[vdW-DF2] Fe5 Ni6 Pd1 in Cmmm, -4.5% [100] uniaxial strain, lateral dimensions fixed: magnetic moment per atom = 1.3 μ_B/atom